{"compound": "bare germanium (001) wafer surface, 2×1 reconstructed", "system": "reaction Al (adatom) + Ge (top layer) → Al (top layer) + Ge (adatom) (incorporation of an adatom), 2.56 nm² cell", "method": "r2SCAN+rVV10", "bond length averaged over the Al adatom's bonds to the host lattice [Å]": 2.62, "d_avg(Al–host) for the bonds of top-layer Al [Å]": 2.46}
{"compound": "Si(001)-(2×1)-H surface with the in-plane lattice strained +3.0% from its unstrained value", "system": "neutral Al atom on Si's site, 2.51 nm² cell", "method": "r2SCAN+rVV10", "mean distance from aluminum in the sixth atomic layer to its bonded host neighbours [Å]": 2.45, "mean length of the Al atom's bonds to the host (in the ninth atomic layer) [Å]": 2.45, "mean length of the Al atom's bonds to the host (in the top atomic layer, without that site's H) [Å]": 2.44}